First-principles data

PBE run on F2Pd (space group Fd-3m) finished: ρ = 4.22 g/cm³, formation energy with respect to competing phases = 108 meV atom⁻¹, cohesive energy of the solid = 3.02 eV atom⁻¹ [experiment: F2Pd (phase not stated): density 5.76 g/cm³, cohesive energy 3.46 eV per atom (heats of formation)]
r2SCAN+rVV10 run on dehydroxylated pyrophyllite (Al2Si4O11) (space group P-1) finished: elastic shear modulus = 38 GPa, Young's modulus E = 93 GPa
r2SCAN+U+rVV10 run on Cl4LiN2W (space group I-4) finished: heat of formation = -0.95 eV atom⁻¹
r²SCAN run on Mn2Pa3 (space group P-1) finished: ρ = 13.37 g/cm³, cohesive energy of the solid = 4.98 eV atom⁻¹, D(EF) = 1.062 per eV per atom
PBE run on ScIrZn2 (space group Fm-3m) finished: cell volume per atom = 15.4 A^3/atom
PBE run on ordered K0.5Na0.5FeO2 (space group C2221) finished: ρ = 3.21 g/cm³, formation energy with respect to competing phases = 18 meV atom⁻¹, cohesive energy of the solid = 4.54 eV atom⁻¹
r²SCAN run on Cr7Li17O24 (space group C2) finished: ρ = 3.62 g/cm³, cohesive energy of the solid = 4.69 eV atom⁻¹
DFT (HSE06) run on CsFeO2 (space group Fd-3m) finished: HSE06 starting-point band gap for G0W0 = 4.96 eV
r²SCAN run on TiCrBeB (space group Pmmn) finished: magnetic moment per atom = 0.00 μ_B/atom
r2SCAN+rVV10 run on BaPdCl4 (space group I4/mcm) finished: magnetic moment per atom = 0.00 μ_B/atom
PBE run on Cs2SrSn4 (space group I4/mcm) finished: magnetic moment per atom = 0.00 μ_B/atom
PBE run on MgH2P2O5 (space group C2) finished: ρ = 1.12 g/cm³, cohesive energy of the solid = 4.69 eV atom⁻¹
r²SCAN run on CaZn (space group Pm-3m) finished: calculated energy band gap = 0.00 eV
r²SCAN run on PdPt8Pb (space group I4/mmm) finished: bulk modulus B = 221 GPa
r²SCAN run on BeAl3ZrN5 (space group R3m) finished: cell volume per atom = 10.5 A^3/atom
r²SCAN run on Po2S3 (space group Pnma) finished: heat of formation = 0.01 eV atom⁻¹
HSE06 run on ordered Ca3W0.5Mo0.5O6 (space group R-3) finished: calculated energy band gap = 4.19 eV
r2SCAN+rVV10 run on CuKS (space group Pnma) finished: calculated energy band gap = 1.87 eV
HSE06 run on CuBr (space group P-43n) finished: calculated energy band gap = 1.90 eV [experiment: CuBr (cubic, F-43m): band gap 2.94 eV (293 K)]
r²SCAN run on antiperovskite CuMn3N, (111) slab finished: E_surf = 1.93 J m-2
r2SCAN+U run on V2OBr2 (space group I4/mmm) finished: ρ = 4.31 g/cm³, formation energy with respect to competing phases = 184 meV atom⁻¹
r²SCAN run on LaYIr4 (space group R-3m) finished: heat of formation = -0.80 eV atom⁻¹
spin-polarised G0W0 from r2SCAN (with PBEsol+U's spin-orbit coupling added) run on CrLi2O4V (space group R-3m) finished: exchange splitting of the conduction band edge from G0W0 on top of r2SCAN including spin-orbit coupling = 0.00 eV, spin–orbit-corrected G₀W₀(r²SCAN) bandgap = 1.35 eV, energy of the lowest unoccupied d level above the conduction band minimum (G0W0 on r2SCAN, with SOC) = 0.00 eV
r²SCAN run on Rh2Sb2Sr (space group I4/mmm) finished: maximum local moment m_max = 0.38 μB, μ_0M_s = 0.09 T, magnitude of the spin polarisation of the Fermi-level density of states = 8 %, energy of the lowest non-ferromagnetic order relative to the ferromagnetic state = 1 meV per magnetic atom
r²SCAN run on CoCrGaO4 (space group Imma) finished: maximum local moment m_max = 2.43 μB, μ_0M_s = 0.00 T, energy of the lowest non-ferromagnetic order relative to the ferromagnetic state = -53 meV per magnetic atom
r2SCAN+U+rVV10 run on Cl6CrGeRb2 (space group I4/mmm) finished: ρ = 3.19 g/cm³, formation energy with respect to competing phases = 82 meV atom⁻¹
r²SCAN run on Li3Mg2ZnN3 (space group Imm2) finished: cell volume per atom = 10.0 A^3/atom
r²SCAN run on CdNa2O2 (space group Iba2) finished: ρ = 4.24 g/cm³, formation energy with respect to competing phases = 48 meV atom⁻¹, cohesive energy of the solid = 3.08 eV atom⁻¹
r2SCAN+U run on F9Mn4O3Rb2 (space group R3) finished: maximum local moment m_max = 3.29 μB, μ_0M_s = 0.66 T, energy of the lowest non-ferromagnetic order relative to the ferromagnetic state = 2 meV per magnetic atom
r2SCAN+rVV10 run on Be3As2 (space group P42/nmc) finished: magnetic moment per atom = 0.00 μ_B/atom
r²SCAN run on Pt3SiY2 (space group P-1) finished: ρ = 11.39 g/cm³, formation energy with respect to competing phases = 35 meV atom⁻¹, cohesive energy of the solid = 6.26 eV atom⁻¹, D(EF) = 0.42 per eV per atom
r²SCAN run on BBeW (space group Pnma) finished: magnetic moment per atom = 0.00 μ_B/atom